Calculated properties

## ZrPtSe2Te2 [Cm]
r2SCAN+D3(BJ) results
ΔHf: -0.8 eV/atom

## SrYSe2F [P4/nmm]
PBEsol results
volume per atom: 23 Å^3/atom